Within r²SCAN, CaNi4In (space group F-43m) is found to have a states at the Fermi level per eV per atom of its element (Ca 3d) of 0.10, a states at the Fermi level per eV per atom of its element (Ni 3d) of 0.71, a states at the Fermi level per eV per atom of its element (In 5s) of 0.068 and a states at the Fermi level per eV per atom of its element (In 5p) of 0.16. Within r²SCAN, V6NiPt (space group Pm-3) is found to have a states at the Fermi level per eV per atom of its element (V 3d) of 1.13, a states at the Fermi level per eV per atom of its element (Ni 3d) of 0.90 and a states at the Fermi level per eV per atom of its element (Pt 5d) of 0.27. TlReCl6 (space group R-3) was studied in r²SCAN+rVV10, where its states at the Fermi level per eV per atom of its element (Tl 6s) equals 0.088, its states at the Fermi level per eV per atom of its element (Tl 6p) equals 0.057, its states at the Fermi level per eV per atom of its element (Re 5d) equals 2.15 and its states at the Fermi level per eV per atom of its element (Cl 3p) equals 0.38. Zr4WZn3 (space group P4/mmm) was studied in r²SCAN, where its states at the Fermi level per eV per atom of its element (Zr 4d) equals 0.67, its states at the Fermi level per eV per atom of its element (W 5d) equals 0.77 and its states at the Fermi level per eV per atom of its element (Zn 3d) equals 0.012. Within r²SCAN, Ca3In12Ga (space group P4/mmm) is found to have a states at the Fermi level per eV per atom of its element (Ca 3d) of 0.36, a states at the Fermi level per eV per atom of its element (In 5s) of 0.085, a states at the Fermi level per eV per atom of its element (In 5p) of 0.28, a states at the Fermi level per eV per atom of its element (Ga 4s) of 0.15 and a states at the Fermi level per eV per atom of its element (Ga 4p) of 0.21. Ba2ScPd3Sb4 (space group P-4m2) was studied in r²SCAN+rVV10, where its states at the Fermi level per eV per atom of its element (Ba 5d) equals 0.19, its states at the Fermi level per eV per atom of its element (Sc 3d) equals 0.51, its states at the Fermi level per eV per atom of its element (Pd 4d) equals 0.30, its states at the Fermi level per eV per atom of its element (Sb 5s) equals 0.027 and its states at the Fermi level per eV per atom of its element (Sb 5p) equals 0.34. Within r²SCAN, HfNi4Ga3 (space group P4/mmm) is found to have a states at the Fermi level per eV per atom of its element (Hf 5d) of 0.57, a states at the Fermi level per eV per atom of its element (Ni 3d) of 0.50, a states at the Fermi level per eV per atom of its element (Ga 4s) of 0.052 and a states at the Fermi level per eV per atom of its element (Ga 4p) of 0.25. Ca3MgSn (space group Cmcm) was studied in r²SCAN, where its states at the Fermi level per eV per atom of its element (Ca 3d) equals 0.45, its states at the Fermi level per eV per atom of its element (Sn 5s) equals 0.031 and its states at the Fermi level per eV per atom of its element (Sn 5p) equals 0.16.